DFT results

We ran DFT-PBEsol on rhombohedral Y<sub>2</sub>Co<sub>17</sub> and found that its electronic density of states near the Fermi level (within about 0.4 eV) is 1.144 states/eV per atom, its electron spin polarization in an energy window around E<sub>F</sub> is -62.90 % and its largest local spin magnetic moment μ<sub>spin</sub> is 1.683 μ_B.